An O atom (bonded to 3 Ga at 1.86 to 1.98 Å) in am-Ga$_2$O$_3$ (no defects, quench #5) was studied in DFT (r2SCAN) (remark: such values missed their lab check; a learned potential made the glass), where its ¹⁷O quadrupolar coupling constant C_Q equals 5.33 MHz and its asymmetry parameter of the nuclear quadrupole interaction equals 0.35.